La$_4$As$_2$O$_3$S$_6$ (Iba2, orthorhombic) by r2SCAN + spin-orbit coupling -> valence-band spin splitting 0.00 meV, spin-orbit-induced spin splitting in the conduction band 0.00 meV
ScMgCuAg (F-43m, cubic) by r2SCAN meta-GGA -> number of electrons in occupied 3d states per Sc atom 2.1, occupied Sc 3d band centre relative to E$_F$ -1.71 eV, number of electrons in occupied 3d states per Cu atom 9.8, occupied Cu 3d band centre relative to E$_F$ -3.02 eV, number of electrons in occupied 4d states per Ag atom 9.8, occupied Ag 4d band centre relative to E$_F$ -5.50 eV
Sr$_3$Mn$_2$N$_4$ (Pnna, orthorhombic) by r2SCAN meta-GGA -> band gap pressure coefficient -5.4 meV/GPa, theoretical band-gap deformation potential dE_g/d ln V 0.48 eV, theoretical derivative of the smallest direct gap with respect to ln V -0.25 eV, d(log moment)/d(log volume) 0.75, incompressibility K 88.0 GPa
Ga$_2$BiAs (P-4m2, tetragonal) by r2SCAN+rVV10 -> ⟨q$_{Bader}$⟩(Ga) 0.52 e, ⟨q$_{Bader}$⟩(Bi) -0.32 e, ⟨q$_{Bader}$⟩(As) -0.71 e
MgCoSb (P4/nmm, tetragonal) by r2SCAN meta-GGA -> size of the spin moment per cobalt atom with spin-orbit interaction included 1.01 μB
MgZrRhGa (F-43m, cubic) by HSE06 hybrid DFT -> theoretical VBM–CBM gap 0.00 eV
Ba2IrPtGe (P4/nmm) by r2SCAN meta-GGA -> ⟨q$_{Bader}$⟩(Ba) 1.22 e, ⟨q$_{Bader}$⟩(Ir) -0.82 e, ⟨q$_{Bader}$⟩(Pt) -1.48 e, ⟨q$_{Bader}$⟩(Ge) -0.13 e
Ca4Ni3Bi8 (P-4m2) by r2SCAN+rVV10 -> avg. Bader vol. (Ca) 14.7 Å3, avg. Bader vol. (Ni) 16.8 Å3, avg. Bader vol. (Bi) 35.7 Å3
Li7MnN4 (P42/nmc) by r2SCAN meta-GGA -> m$_e$* (DOS) 6.1 m0, N$_c$ at 300 K 3.8e+20 per cm³, CB1–CB2 separation within the CBM spin channel 0.00 eV, hole effective mass m$_p$* 2.2 m0, m*$_{DOS}$,h 3.0 m0, valence-band effective DOS at 300 K 1.3e+20 per cm³
TaMo$_2$B$_2$ (P4/mbm, tetragonal) by r2SCAN meta-GGA -> total DOS at the Fermi energy calculated with SOC 0.44 per eV per atom
C$_{13}$H$_{15}$F$_5$OZn (P-1, triclinic) by r2SCAN+rVV10 -> number of electrons in occupied 2p states per O atom 5.1, VBM-referenced center of mass of the occupied O 2p partial DOS -3.04 eV, number of electrons in occupied 2p states per F atom 5.3, VBM-referenced center of mass of the occupied F 2p partial DOS -5.86 eV
SrAlRuO$_6$ (P312, trigonal) by r2SCAN meta-GGA -> B/G ratio 2.51, v$_l$ 5.91 km/s, S-wave velocity V$_S$ 3.01 km/s, Debye-averaged speed of sound 3.38 km/s, Debye temperature θ$_D$ 428 K, glass limit of κ$_{lat}$ 1.2 W/m·K